Calculated properties

the gas-phase abstraction Ru(dmbd)(CO)3 + Br → Ru(CH3C(CH2)C(CH2)CH2)(CO)3 + HBr, dmbd: 2,3-dimethylbutadiene
functional: transition-state theory with Eckart tunneling on r2SCAN-D4//ωB97X-D3(BJ)
remark: not checked against measurements
log10 k$_{HPL}$ at 100 °C (k in cm³/molecule/s): -10.7
log10 k$_{HPL}$ at 200 °C (k in cm³/molecule/s): -11.0
log10 k$_{HPL}$ at 300 °C (k in cm³/molecule/s): -11.2
log10 k$_{HPL}$ at 400 °C (k in cm³/molecule/s): -11.3

β-Ga2O3 (space group C2/m), C on O's site next to Zn on Ga's site, charge 0, spin 1/2, on the Ga site with 4 O at a mean 1.84 Å and the O site with 3 Ga at a mean 1.87 Å, about C1 symmetry, nucleus: Ga with 4 O at 1.80 to 2.00 Å, 2.8 Å from the atom with the most spin
functional: r2SCAN on HSE06 geometries
remark: the isotropic part lacks core polarization; in a test radical the isotropic part was over 25% off the all-electron value
A$_{iso}$(⁶⁹Ga): 95.2 MHz
b(⁶⁹Ga) (axial hf term, A∥ = a + 2b): 6.32 MHz

solid Ru(C17H29)(CO)2H (C17H29 has SMILES CC(C)c1c[c-](C(C)C)c(C(C)C)c1C(C)C), molecular solid, space group C2/c, 4 f.u. per primitive cell, ordered approximation to the disordered crystal
functional: r2SCAN-D4//rev-vdW-DF2
remark: the same calculation in rev-vdW-DF2 missed its lab check on differences between like compounds; melting and decomposition are ignored; this method overstates metal-organics' vapor pressures, on average over tenfold
log10 vapour pressure (Pa) at 25 °C: -0.1
log10 vapour pressure (Pa) at 75 °C: 2.4
log10 vapour pressure (Pa) at 125 °C: 4.3
log10 vapour pressure (Pa) at 175 °C: 5.7
T$_{sub}$ at a vapor pressure of 1 Torr: 342 K

interstitial H in amorphous In-Mg-O with an In/Mg atomic ratio of 5/1, model 6 (145 atoms/cell)
functional: HISS
remark: a learned potential made the glass; not checked against measurements
(+1/-1) CTL below the CBM (minimum-energy site for each charge, hydridic H only at -1): -1.09 eV
CTL (+1/-1) depth from the CBM, most stable site at each charge: -0.75 eV

monoclinic ZrO2 (space group P21/c), C on O's site next to Sr on Zr's site, charge +1, spin 1/2, on the O site with 3 Zr at a mean 2.09 Å, about C1 symmetry, nucleus: C with 2 O at 1.35 to 1.44 Å, 3 Zr at 2.43 to 2.77 Å and 1 Sr at 2.54 Å, part of the defect and with the most spin
functional: PBEsol on HSE06 geometries
remark: this charge is never the stable one
carbon-13 contact hyperfine coupling: 78.3 MHz
b(¹³C) (where A∥ = a + 2b): 49.5 MHz
N↑ − N↓ in the atom's Voronoi cell: 0.486 electrons

a-HfO$_{2}$-coated a-In$_{3}$GaZn$_{2}$O$_{8}$, Zn atom (bonded to 4 O at 1.90 to 2.12 Å; 2.1 Å from the defect's centre; 5.5 Å into the amorphous In3GaZn2O8 from the interface) at an O vacancy (charge +2; 4.0 Å into the amorphous In3GaZn2O8 from the interface) in a stack
functional: HSE06 ΔSCF
remark: atoms' shifts narrowly missed their lab check; one small model of the interface; atoms move off their sites; the defect has rebonded away from its first site
Zn 2p BE shift vs. the same atom without the defect: 0.87 eV

an O vacancy near the interface of SiO2 on Si3N4 (model 2), 3.2 Å into the amorphous SiO2 from interface 1, at a site bonded to 2 Si
functional: HSE06
remark: one site in one model; one charge is only metastable; this method missed its lab check; includes rebonding
vertical trap level E$_{T}$ − E$_{V}$(a-Si$_{3}$N$_{4}$) for charge +1 → 0: 1.76 eV
E$_{relax}$ after vertical transition (+1 → 0): 2.43 eV
ΔQ (+1/0): 4.1 amu^½ Å

HfO$_{2}$ (polar orthorhombic, No. 29) doped with Y and Ta on 6.25% and 6.25% of the cation sites respectively, (001) film, 0% biaxial strain, Hf$_{28}$Y$_{2}$Ta$_{2}$O$_{64}$ SQS cell, homogeneous polarization switching via the tetragonal phase
functional: r2SCAN+rVV10
remark: not checked against measurements
activation barrier for ferroelectric switching: 72.2 meV per formula unit
energy of the polarization-reversed state with respect to the starting state, for a fixed dopant arrangement: -3.6 meV per formula unit
c-axis spontaneous polarization, half the polarization change on switching: 53.4 μC cm⁻²

gaseous ReCl4I
functional: ωB97X-D3(BJ)
dipole moment μ: 1.36 D

amorphous indium gallium zinc oxide with an atomic ratio of In:Ga:Zn = 1:4:1, O atom (bonded to 1 In, 1 Ga and 1 Zn; 3.92 Å from the defect) at an O vacancy (charge 0; the missing O was bonded to 1 In, 1 Ga and 1 Zn; nearest metals In at 2.3 Å, Zn at 2.3 Å, Ga at 2.6 Å, Ga at 2.6 Å and Zn at 3.2 Å)
functional: LAK on r2SCAN geometries
remark: such values missed their lab check; a learned potential made the glass; it may ionize in a larger cell; includes a lasting rearrangement of the glass
¹⁷O NMR quadrupolar coupling parameter C_Q: -4.54 MHz

cubic silicon (space group Fd-3m, No. 227), Be on Si's site at the 90° Shockley partial, Burgers vector 1/6⟨112⟩, line along ⟨110⟩, glide plane (111), core structure: glide set, with the single-period reconstruction, one defect per 15.4 Å of line
functional: r²SCAN
nearest-neighbour distance of Be in the bulk, charge state -2: 2.21 Å
Löwdin atomic charge on Be in the bulk (q = -2): 1.36 e

fluorinated m-HfO$_{2}$(-111) at a coverage of 18.3 F atoms nm⁻², F atom (bonded to Xe) of intact adsorbed XeF2, at a coverage of 0.76/nm²
functional: r2SCAN ΔSCF on r2SCAN+rVV10 geometries
remark: not checked against measurements; the surface is metastable, as it has a lower form; a bond of the surface opens
ΔBE_initial(F 1s) vs. F bonded to Xe in XeF$_{2}$(g): 2.37 eV

amorphous indium gallium zinc oxide with an atomic ratio of In:Ga:Zn = 5:1:3, In atom (neighbours O at 2.06, 2.13, 2.16 and 2.20 Å; H at 1.85 Å; nearest metal Zn at 3.10 Å; 1.85 Å from the defect) at an O vacancy holding one H (charge -1; as H on metal; the missing O was bonded to 4 In; nearest metals In at 1.8 Å, In at 1.9 Å, In at 2.1 Å, In at 2.8 Å and Ga at 3.7 Å)
functional: r²SCAN
remark: such values missed their lab check, which had only other elements; a learned potential made the glass; it may ionize in a larger cell; metals trap two of the electrons, and in HSE06 such forms are almost never as stable as charge +1
QCC C_Q for In-115: 141 MHz
asymmetry η$_{Q}$ of the quadrupole coupling tensor: 0.54

reaction Al(dmap)I* → Al(dmap)* + I* on Al/Cu-terminated η2-CuAl(001) (axes b < c < a), dmap: 1-dimethylamino-2-propoxide
functional: r2SCAN+rVV10//rev-vdW-DF2
remark: the same calculation in rev-vdW-DF2 missed its lab check; the saddle has no imaginary mode on a rigid slab
forward activation barrier from the adsorbed reactant: 0.22 eV

amorphous SiO$_{2}$ presenting 1.4 free OH per nm², ligand transfer O* + COCl2 → O-COCl* + Cl*, which hands Cl to a top Si atom (originally bonded to 4 O), surface area of 1.45 nm² per cell
functional: r2SCAN+rVV10
remark: one patch of a glass that a learned potential made; the site is in a strained three-membered ring; the surface is metastable, as it has a lower form
Cl-Si separation at the saddle point (bond formed in the reaction): 2.64 Å
C-O separation at the saddle point (bond formed in the reaction): 1.50 Å
C-Cl separation at the saddle point (bond broken in the reaction): 2.21 Å
ν$_{imag}$ of the transition state (lower bound): 154 1/cm

antiferrodistortive STO, $\mathrm{Na_{Sr}}$-$\mathrm{Na_{Sr}}$ complex, charge -1, spin 1/2, about C1 symmetry, nucleus: Na with 8 O at 2.54 to 2.85 Å, part of the defect, 2.83 Å from the atom with the most spin
functional: HSE06
remark: this charge is never the stable one; some of the distortion may be the host's own; the isotropic part lacks core polarization
²³Na isotropic hyperfine coupling constant: -2.17 MHz
anisotropic ²³Na hyperfine constant b (A∥ = a + 2b): 0.81 MHz

diamond(111), with one H on each top C atom, ordered monolayer of the alkene C12H7F17 (C-H* + R-CH=CH2 → C-CH2CH2R*, R = 1H,1H,2H,2H-perfluorodecyl), 2.61 molecules per nm², 1 per cell
functional: rev-vdW-DF2
remark: this kind of calculation missed its lab check
ML thickness (top atom of uncoated substrate to top atom of film, leaving out H): 13.3 Å

the reaction Ni(acac)2* + O* → Ni(acac)* + CH3C(O)2CHC(CH3)O* on Ni(111), acac: acetylacetonate
functional: harmonic transition-state theory on r2SCAN+rVV10//rev-vdW-DF2
remark: the same calculation in rev-vdW-DF2 missed its lab check on barriers
lg(k$_{rev}$/s⁻¹) at 300 °C, site-normalised, unit coverages: 9.4

cubic MgZn$_{7}$Se$_{8}$ (space group F-43m, No. 216), $\mathrm{Pd_{Zn}}$, ordered alloy, Wyckoff position 4b, coordinated by 4 Se at an average distance of 2.47 Å
functional: r2SCAN with HSE06 band edges
remark: less sure for a partly filled d or f shell; the host's gap may be too narrow
donor level (+/0) above E$_{v}$: 0.60 eV
donor ionization energy (+/0): 1.90 eV
acceptor ionization energy (0/−): 1.47 eV
acceptor level (0/−) below E$_{c}$: 1.03 eV

polar orthorhombic (Pca21) ZrO$_{2}$ with Zn on 3.12% of the cation sites and compensating vacancies on 1.56% of the O sites, ε = -2% (biaxial), (001) film, Zr$_{31}$ZnO$_{63}$ SQS supercell, uniform P reversal, spacer and polar layers trading places
functional: HSE06 on r2SCAN+rVV10 geometries
remark: not checked against measurements
activation barrier for ferroelectric switching: 44.9 meV per formula unit

zinc-blende ZnSe (space group F-43m, No. 216), $\mathrm{Ge_{Zn}}$, charge +2, atom: Zn with 4 Se at 2.42 to 2.57 Å, 4.1 Å from the defect
functional: PBEsol ΔSCF on r2SCAN geometries
remark: such values missed their lab check, which had only other elements
Zn 2p XPS chemical shift relative to the defect-free host: 0.70 eV

gaseous Co(MeCp)(C4H6), name: (butadiene)(methylcyclopentadienyl)cobalt
functional: r2SCAN-D4//ωB97X-D3(BJ)
remark: not checked against measurements; a ground state's spin is unsure
VDE of the anion after isomerisation: 1.08 eV

gas-phase addition W((CH3)3CN)2(N(CH3)2)2 + HCl → W((CH3)3CNH)((CH3)3CN)(N(CH3)2)2Cl
functional: r2SCAN-D4//ωB97X-D3(BJ)
remark: not checked against measurements
enthalpy of the singlet transition state relative to the separated reactants at 298 K: -50.9 kJ/mol

the gas-phase protolysis SnCl2F2 + HF → SnClF3 + HCl
functional: PBE0-D3(BJ)//ωB97X-D3(BJ)
remark: the same calculation in ωB97M-V missed its lab check on activation energies
enthalpy of the singlet transition state relative to the separated reactants at 298 K: 46.1 kJ/mol

initially clean hexagonal La$_{2}$O$_{3}$(0001) slab in which 7.5 O nm⁻² have each been replaced by 2 Cl, surface area of 1.20 nm² per cell
functional: r2SCAN+rVV10
remark: a rebuilt layer, which a real surface needn't reach
mean net atomic charge (Bader) before modification, surface La that gains 2 added Cl neighbours: 2.08 e
q_La from Bader analysis, averaged over surface La with 2 bonded added Cl, after modification: 2.07 e
average backbond length to O before the modification for surface La bound to 2 of the added Cl (intact backbonds only): 2.418 Å
mean bond distance from surface La carrying 2 added Cl to its back-bonded O neighbours, intact bonds, after modification: 2.347 Å

monoclinic (P21/c) HfO2 with Sn on 6.25% of the cation sites, clamped to the polar phase's (111) plane at 0% biaxial strain, in its own lowest orientation, one quasi-random Hf30Sn2O64 cell
functional: HSE06 on r2SCAN+rVV10 geometries
remark: not checked against measurements; the monoclinic phase is strongly distorted
highest occupied energy level vs. that of the ferroelectric Pca2_1 film, aligned on the anions: -0.14 eV
CBM relative to the polar Pca21 film's CBM, anion-aligned: 0.06 eV

amorphous ternary oxide containing indium and zinc in a mole ratio of 1 to 2, O atom (bonded to 2 In and 2 Zn; 2.08 Å from the defect) at an O vacancy holding two H (charge +2; as one H on metal and a hydroxyl; the missing O was bonded to 1 In and 3 Zn; nearest metals Zn at 1.7 Å, In at 1.9 Å, Zn at 2.2 Å, Zn at 2.7 Å and In at 3.3 Å)
functional: HSE06 on r2SCAN geometries
remark: such values missed their lab check; a learned potential made the glass
¹⁷O NMR quadrupolar coupling parameter C_Q: 1.44 MHz

Cl transfer to the surface (SiHCl$_{3}$* → SiHCl$_{2}$* + Cl*) on the Si-terminated NbSi$_{2}$(10-12) slab with a preadsorbed F layer of 16.3 atoms nm⁻², in-plane cell area 1.53 nm²
functional: RPBE//rev-vdW-DF2
remark: the layer has a lower arrangement that the search missed; the barrier may be too high, as the path starts above the reactants' lowest state; the surface itself rearranges; the layer rearranges into a higher form than its reference, and a lower one may exist; may include a further rebuilding of the surface
transition-state energy referenced to the vapour-phase reactant: 5.76 eV

bromellite (beryllium oxide), $\mathrm{V_{Be}}$-$\mathrm{B_{Be}}$ complex, most stable configuration of each charge state
functional: HSE06
remark: its two charges lie on unlike sites or axes; not checked against measurements
(+1/0) charge transition level above the VBM at -1.5% hydrostatic volume change: 1.203 eV
(+1/0) charge transition level above the VBM at +1.5% hydrostatic volume change: 1.204 eV
thermodynamic transition level ε(+1/0) relative to the valence band maximum under -2% biaxial strain in the (001) plane: 1.260 eV
thermodynamic transition level ε(+1/0) relative to the valence band maximum under +2% biaxial strain in the (001) plane: 1.052 eV
thermodynamic transition level (+1/0) relative to the valence band maximum, uniaxial stress along [100] giving -1% strain, energetically preferred orientation: 1.242 eV
thermodynamic transition level (+1/0) relative to the valence band maximum, uniaxial stress along [100] giving +1% strain, energetically preferred orientation: 1.197 eV

gaseous InEt2(hmds), name: (bis(trimethylsilyl)amido)diethylindium (INCA-1)
functional: G0W0@ωB97X-D3(BJ)//ωB97X-D3(BJ)
remark: not checked against measurements
vertical ionization energy from occupied level 20 (counted from the HOMO, degenerate levels as one): 22.8 eV
vertical ionization energy from occupied level 21 (counted from the HOMO, degenerate levels as one): 22.9 eV
vertical ionization energy from occupied level 22 (counted from the HOMO, degenerate levels as one): 23.5 eV
vertical ionization energy from occupied level 23 (counted from the HOMO, degenerate levels as one): 23.7 eV
vertical ionization energy from occupied level 24 (counted from the HOMO, degenerate levels as one): 23.9 eV
vertical ionization energy from occupied level 25 (counted from the HOMO, degenerate levels as one): 24.2 eV

cyclo[C(CHCH$_{2}$)CHCHCHCH]/Ni$_{2}$Al$_{3}$(10-11) adsorption system (Al-terminated surface)
functional: optB88-vdW//rev-vdW-DF2
remark: the same calculation in rev-vdW-DF2 missed its lab check
formation energy relative to CH$_{4}$(g) and H$_{2}$(g): 5.61 eV

aqueous conversion of [Co(C6H12NO4)(H2O)2]⁺ (distorted octahedral, quartet, ligand bound by 2 alcohol OH, 1 amine N and 1 carboxyl O, protonated at coordinated alcohol O ×2) to [Co(C6H12NO4)(H2O)3]⁺ (octahedral, quartet, ligand bound by 1 alcohol OH, 1 amine N and 1 carboxyl O, protonated at alcohol O and coordinated alcohol O), balanced by liquid water; ligand, in any protonation state: bicinate
functional: ωB97M-V/SMD//B3LYP-D4 with no outer waters
remark: not checked against measurements
ΔG⦵ at 25 °C: 21.9 kJ/mol